When H2O2 adsorbed on a clean amorphous InGaZnO4 surface (coverage 0.86 per nm², intact) is calculated with HSE06-D3//r2SCAN+rVV10 (remark: not checked against measurements; one small patch, and a learned potential made the glass; at best metastable, as a reacted form is lower in r2SCAN+rVV10), the adsorbate binding energy E_b (more negative = stronger binding) is -1.32 eV.
When HfCl4 adsorbed on a freestanding MoS2 monolayer with one S vacancy per 16 top-layer S sites (coverage 0.72 per nm², intact) is calculated with ωB97M-V//r2SCAN+rVV10 (remark: not checked against measurements), the adsorbate binding energy E_b (more negative = stronger binding) is -0.65 eV.
When cyclo[CH2CH2CH2CH2CH2] adsorbed on Rh(111) is calculated with RPBE//rev-vdW-DF2 (remark: the same calculation in rev-vdW-DF2 missed its lab check), the adsorption energy ΔE_ads (exothermic negative) is 0.34 eV and the energy of formation from CH4(g) and H2(g) is 4.44 eV.
When trisilylamine adsorbed on Si0.5Ge0.5(100), with OH on each dimer's Si and H on its Ge, on alternate sides of the row (coverage 0.82 per nm², intact) is calculated with r2SCAN+rVV10 in VASP (remark: not checked against measurements; one random arrangement of the alloy), the adsorbate binding energy E_b (more negative = stronger binding) is -0.64 eV.